formula  space group  case  functional  calculated band gap [eV]
rhombohedral TiPbSc2O6  R3, rhombohedral  +3.6% equibiaxial strain in (0001)  r²SCAN+rVV10  2.59
rhombohedral Ga2InBP4  R3m, rhombohedral  -  r²SCAN+rVV10  0.33
tetragonal PdHfMg  P4/nmm, tetragonal  -  optB88-vdW  0.00
tetragonal AlInScHf  I4/mmm, tetragonal  -  HSE06  0.00